PET-OMat-S (machine-learned potential) gives Sr2Cu3Sn [R-3m, #166] a V/N of 22.0 Å³/atom.